tetragonal ordered Ta0.5Nb0.5Ru3 in P4/mmm by HISS+SOC -> mean atomic volume 14.1 Å³/atom
trigonal Au2CrO2 in P-3m1, +0.5% biaxial strain in the (0001) plane by DFT (r2SCAN) (remark: doubtful: the k-mesh, or the interpolation on it, may be too coarse) -> net spin moment 0.54 Bohr magnetons per atom
tetragonal Sr3In2O6 in I4/mmm by DFT (r2SCAN) -> hole effective mass (harmonic mean over directions) 0.876 mₑ
Zn3CdO2Se2 in C2 by DFT (r2SCAN) (remark: doubtful) -> average high-frequency dielectric constant 6.385, polarization-averaged long-wavelength refractive index 2.527
Rb2CsKAg4S4 in C2/m by DFT (PBEsol) -> mean atomic volume 26.3 Å³/atom
tetragonal SrCuTeF in P4/nmm, +2.4% uniaxial strain along [100] by DFT (LDA) -> mean atomic volume 19.3 Å³/atom
orthorhombic BaPdAs2 in Cmcm by DFT (PBEsol) (remark: without LO-TO splitting) -> maximum zone-center phonon frequency (no LO-TO splitting) 207 cm-1
tetragonal Ba3PtO4 in I4/mmm by DFT (PBEsol) -> elastic modulus C33 115.7 GPa, elastic modulus C44 11.67 GPa, Hill-averaged Poisson ratio 0.336
Pb3SnS4 in R-3m, +2.4% biaxial strain in the (0001) plane by DFT (PBEsol) -> minimum optical phonon frequency ω_min at the Γ point (imaginary modes negative) -25.59 cm-1
Al3GaPNAs2 in Amm2 by vdW-DF-cx -> mean atomic volume 19.4 Å³/atom
Ti2CAs in R3m by DFT (PBEsol) -> direction-averaged resistivity scaling figure of merit (ρ_0λ) 10.17 10⁻¹⁶ Ω m², product of resistivity and electron mean free path in the ab plane 11.13 10⁻¹⁶ Ω m², structural energy difference relative to the P63/mmc form 51.08 meV/atom, Hill-averaged Poisson ratio 0.307, v_L (polycrystal) 6.925 km s⁻¹, shear sound speed (polycrystalline) 3.657 km s⁻¹
tetragonal K2PbF2Cl2 in I4/mmm by DFT (PBEsol) -> minimum optical phonon frequency ω_min at the Γ point (imaginary modes negative) -83.65 cm-1, average high-frequency dielectric constant 2.834, polarization-averaged long-wavelength refractive index 1.683, refractive index difference n_e − n_o 0.092
triclinic WHfTiO6 in P1 by DFT (PBEsol) -> mean atomic volume 21.1 Å³/atom
monoclinic Pb4SSe2Te in P2/m, +1.6% biaxial strain in the (001) plane by DFT (PBEsol) -> mean atomic volume 29.4 Å³/atom
tetragonal CoNi2Ga in P4/mmm, on the lattice of PtNi2Ga by DFT (PBEsol) -> density of states N(E) averaged over approximately E_F ± 0.2 eV 1.212 states/eV per atom, avg. Fermi velocity v_F 1.774 10⁵ m/s, spin polarization near the Fermi level -80.42 %, maximum local spin moment 1.418 μ_B
trigonal GaAl3As2Sb2 in P3m1, +2.25% shear strain between [0001] and [11-20] by DFT (r2SCAN) (remark: doubtful: the gap is so narrow that the bands may be crossed or inverted) -> computed minimum vertical band gap 0.097 eV